Calculated properties

Crystal; Theory; Remark; Result
K3P(0001) (P63/mmc)/KI(110) (Fm-3m) stack; r2SCAN+rVV10 with HSE06 band edges; -; "valence band discontinuity ΔE_v (positive if higher in K3P) 3.43 eV; conduction band discontinuity ΔE_c (positive if higher in K3P) -0.404 eV"
Pnma Ca2Ge(001) on F-43m GaAs(111)B; r2SCAN+rVV10 with HSE06 band edges; -; "valence band discontinuity ΔE_v (positive if higher in Ca2Ge) 0.514 eV; conduction band discontinuity ΔE_c (positive if higher in Ca2Ge) -0.0975 eV"
Mg2Ge(110) (Fm-3m)/RuSi(110) (P213) stack, fit 4; r2SCAN+rVV10 with HSE06 band edges; -; "valence band discontinuity ΔE_v (positive if higher in Mg2Ge) -0.246 eV; conduction band discontinuity ΔE_c (positive if higher in Mg2Ge) -0.521 eV"
F-43m TmNiSb(110) on F-43m ZrCoBi(110); r2SCAN+rVV10 with HSE06 band edges; 4f levels left out; "valence band discontinuity ΔE_v (positive if higher in TmNiSb) 0.526 eV; conduction band discontinuity ΔE_c (positive if higher in TmNiSb) -0.387 eV"
GdScO3(100) (Pnma)/LaGaO3(001) (Pnma) stack; r2SCAN+rVV10 with HSE06 band edges; 4f levels left out; "valence band discontinuity ΔE_v (positive if higher in GdScO3) 0.118 eV; conduction band discontinuity ΔE_c (positive if higher in GdScO3) 0.896 eV"
SrCaSi(001) (Pnma)/Si(100) (Fd-3m) stack, fit 2; r2SCAN+rVV10 with HSE06 band edges; -; "valence band discontinuity ΔE_v (positive if higher in SrCaSi) 0.381 eV; conduction band discontinuity ΔE_c (positive if higher in SrCaSi) 0.107 eV"
TlI(001) (Cmcm)/GaAs(110) (F-43m) stack; r2SCAN+rVV10 with HSE06 band edges; -; "valence band discontinuity ΔE_v (positive if higher in TlI) -1.27 eV; conduction band discontinuity ΔE_c (positive if higher in TlI) -0.328 eV"
P-3m1 Mg3Nb6O11(01-12) on F-43m InP(110); r2SCAN+rVV10 with HSE06 band edges; -; "valence band discontinuity ΔE_v (positive if higher in Mg3Nb6O11) 0.775 eV; conduction band discontinuity ΔE_c (positive if higher in Mg3Nb6O11) 0.574 eV"
P42/mnm MgF2(110) on P4/nmm LaCuOS(001); r2SCAN+rVV10 with HSE06 band edges; -; "valence band discontinuity ΔE_v (positive if higher in MgF2) -5.84 eV; conduction band discontinuity ΔE_c (positive if higher in MgF2) 0.938 eV"
Fm-3m MgO(100) on P-4m2 HgCdTe2(001) [zincblende (100)]; r2SCAN+rVV10 with HSE06 band edges; -; "valence band discontinuity ΔE_v (positive if higher in MgO) -1.23 eV; conduction band discontinuity ΔE_c (positive if higher in MgO) 5.03 eV"
Pbcn MgNb2O6(110) on I4/mmm Ba2ZrS4(001); r2SCAN+rVV10 with HSE06 band edges; -; "valence band discontinuity ΔE_v (positive if higher in MgNb2O6) -1.85 eV; conduction band discontinuity ΔE_c (positive if higher in MgNb2O6) 1.97 eV"
ZnP2(001) (P43212)/IrF3(10-14) (R-3c) stack; r2SCAN+rVV10 with HSE06 band edges; -; "valence band discontinuity ΔE_v (positive if higher in ZnP2) 0.229 eV; conduction band discontinuity ΔE_c (positive if higher in ZnP2) -0.876 eV"